Q: What does r2SCAN meta-GGA give for the (101) surface of TiSb2 (space group I4/mcm) (4.3 Å film)?
A: The density of states within about 0.2 eV of the Fermi level is 0.859 states/eV per atom.

Q: What does TPSS give for a freestanding sheet of trigonal GeSSe (space group P3m1, trigonal) (4 layers thick) (remark: doubtful: the gap is so narrow that the bands may be crossed or inverted)?
A: The computed smallest direct gap is 0.565 eV.